Compound, Space group, Method, Remark, Result
ordered Sn0.5GeSi1.5N4, "Cc, No. 9", r2SCAN, -, avg. distance from Ge to its 4 NNs 1.841 angstrom; avg. distance from Sn to its 4 NNs 2.003 angstrom
GeSi2N4, "P21/m, No. 11", PBEsol, -, avg. distance from Ge to its 4 NNs 1.830 angstrom
ordered CuSi0.5Ge0.5O3, "Pmm2, No. 25", r2SCAN+D3(BJ), -, avg. distance from Ge to its 4 NNs 1.766 angstrom
ScSiGeTaO8, "I-4m2, No. 119", PBEsol, doubtful, avg. distance from Ge to its 4 NNs 1.736 angstrom
Cu2CoGeO5, C2/m, r2SCAN, -, avg. distance from Ge to its 4 NNs 1.765 angstrom
ZrCaSiGeO7, "P1, No. 1", r2SCAN, doubtful: two programs disagree under PBEsol, avg. distance from Ge to its 4 NNs 1.754 angstrom
ordered CdGeP0.5Sb1.5, "C2, No. 5", r2SCAN, -, avg. distance from Ge to its 4 NNs 2.585 angstrom
Ag4SiGeS6, Cm, HSE06, -, avg. distance from Ge to its 4 NNs 2.241 angstrom; avg. distance from Si to its 4 NNs 2.145 angstrom
Ba2GeTe4, P21/m, r2SCAN, -, avg. distance from Ge to its 4 NNs 2.583 angstrom
Sn2CaGe2O9, "C2, No. 5", HSE06, -, avg. distance from Ge to its 4 NNs 1.813 angstrom; avg. distance from Sn to its 4 NNs 1.955 angstrom
Ge3C5, "Cm, No. 8", r2SCAN, -, avg. distance from Ge to its 4 NNs 1.947 angstrom; avg. distance from C to its 4 NNs 1.858 angstrom
ordered CdGeP0.5As1.5, "C2, No. 5", r2SCAN, -, avg. distance from Ge to its 4 NNs 2.419 angstrom
Sc2Ge2O7, "P21/c, No. 14", r2SCAN, -, avg. distance from Ge to its 4 NNs 1.747 angstrom
Ag4SiGeSe2Te4, Cm, HSE06, -, avg. distance from Ge to its 4 NNs 2.520 angstrom; avg. distance from Si to its 4 NNs 2.426 angstrom